DFT results

HSE06 run on Nb3AgO8 in Cm, substitutional S on the O site (S(O)) (site 7 of 8), 4.17% S finished: theoretical largest energy gap near the Fermi level = 3.168 eV, theoretical energy separation between the highest filled and lowest empty states = 3.168 eV
r2SCAN run on MoTi2HfN4 in P-3m1, (11-20)-oriented surface, 7.3 Å film finished: work function = 3.46 eV
WC run on Ru3HfSc2 in P4/mmm, (101)-oriented surface, 12.1 Å film (remark: doubtful: it includes the strain energy of another functional's geometry) finished: surface energy per unit area = 2.51 J m-2
HSE06 run on Ta4Zn3CaN4O8 in P-42m (remark: doubtful: the cell and its end members may not have kept one structure) finished: energy of mixing ΔE_mix (reference states: CaTaNO2 and ZnTaNO2, both in space group I4/mcm) = 3.138 meV/atom
HSE06 run on SnZnPdIr in I-4m2, neutral Sn monovacancy (V(Sn)), 32-atom cell finished: mean density of states in a window of roughly ±0.4 eV centred on EF = 0.234 states/eV per atom
rev-vdW-DF2 run on HfTaSeS3 in Pm finished: theoretical bandgap = 0.00 eV
PBEsol run on SnSi3O8 in P3m1 (remark: doubtful: two programs disagree under PBEsol) finished: energy of mixing ΔE_mix (reference states: SiO2 and SnO2, both in space group P63/mmc) = 56.55 meV/atom
PBEsol run on Sc5CoZn4 in P4/mmm, Al substituting for Zn (8-fold site), 1 in 16 (remark: doubtful) finished: total spin magnetic moment of the cell = 1.304 μB
r2SCAN-L run on CuSc6Te2 in P-62m finished: mean density of states in a window of roughly ±0.4 eV centred on EF = 1.093 states/eV per atom
HSE06 run on BaSr8Ca4, (100) film, about 7 Å thick (on the ordered crystal's own axes), with Li for the outermost Ca finished: theoretical bandgap = 0.00 eV
r2SCAN+SOC run on La2Au3GaAl4 in P-4m2, neutral La vacancy, 30-atom cell finished: mean density of states in a window of roughly ±0.4 eV centred on EF = 0.436 states/eV per atom
PET-OMat-S (machine-learned potential) run on Ni4La2MgGe3 in P-4m2, neutral native Ge interstitial (Ge(i)), 30-atom cell, from the pure elements (remark: doubtful: a label or description may not fit the structure that was computed) finished: E_f = 1.01 eV
HSE06 run on CaGa2Al2 in P4/nmm, (100) surface, 4.3 Å film (remark: doubtful: it includes the strain energy of another functional's geometry) finished: surface energy per unit area = 0.84 J m-2
PBEsol run on Nb3TiC2N2 in I4/mmm finished: compression modulus = 319 GPa
PBEsol run on dimagnesium silicide in P4/nmm, (100)-oriented surface, 8.3 Å film finished: mean density of states in a window of roughly ±0.2 eV centred on EF = 0.225 states/eV per atom
r2SCAN run on Ru2O5 in C2/m, (001) surface, 9.7 Å film finished: mean density of states in a window of roughly ±0.2 eV centred on EF = 0.632 states/eV per atom
HSE06 run on SnTa4C2As in P-6m2, (11-20)-oriented surface, 4.9 Å film finished: mean density of states in a window of roughly ±0.2 eV centred on EF = 0.401 states/eV per atom
PET-MAD-S 1.6 (machine-learned potential) run on La6Sc3CoPt5 in Pm, middle pair finished: E_int of the pair (< 0 for attraction) = -0.031 eV
LDA (VWN) run on Ca3SrS2Cl4 in Pm (remark: doubtful: it includes the strain energy of another functional's geometry) finished: energy of mixing ΔE_mix (reference states: Ca2SCl2 and Sr2SCl2, both in space group R-3m) = 6.576 meV/atom
PBEsol run on PtZr2Ge in P21/m, (010)-oriented surface, 3.9 Å film finished: mean density of states in a window of roughly ±0.2 eV centred on EF = 1.143 states/eV per atom
r2SCAN+SOC run on IrLa6Te2 in P31m, substitutional P on the Te site (P(Te)), 1 in 6 (remark: doubtful: it includes the strain energy of another functional's geometry) finished: substitutional energy = 0.54 eV
mBEEF run on Cd6Zn4SeSTe8 in P1 (remark: doubtful: it includes the strain energy of another functional's geometry) finished: ΔHf = -0.56 eV atom⁻¹
r2SCAN run on Au2Y5Sb in I4/mcm, neutral Sb monovacancy (V(Sb)), 32-atom cell finished: avg. 1NN radial relaxation around the defect (+ outward, − inward) = 0.032 Å, largest displacement magnitude among host-lattice atoms = 0.040 Å
r2SCAN run on AgPd14Hf in P4/mmm finished: a-axis length = 5.584 Å, lattice parameter c = 7.843 Å
LDA run on SnNi6Y12 in Im-3 finished: mean density of states in a window of roughly ±0.4 eV centred on EF = 0.866 states/eV per atom
rev-vdW-DF2 run on V4ZrHf in F-43m, substitutional Mo on the Hf site (Mo(Hf)), 1 in 4 finished: mean density of states in a window of roughly ±0.4 eV centred on EF = 1.619 states/eV per atom
HSE06 run on In5PdCa in P4/mmm, substitutional Sn on the In site (Sn(In)) (11-fold site), 1 in 20 finished: substitutional energy = 0.24 eV
r2SCAN run on Rh8W in I4/mmm finished: V/N = 13.9 Å^3/atom
TASK run on BiSn2Zn in R3m, (11-20)-oriented surface, 8.7 Å film finished: work function = 3.88 eV
r2SCAN+rVV10 run on L10 IrNb, substitutional Cr on the Nb site (Cr(Nb)), 1 in 16 finished: mean density of states in a window of roughly ±0.4 eV centred on EF = 0.717 states/eV per atom
r2SCAN run on Zn2IrSr in R-3m finished: V/N = 21.6 Å^3/atom
PBEsol run on AlCa2F8 in C2/m, (100)-oriented surface, 4.4 Å film finished: surface energy per unit area = 0.63 J m-2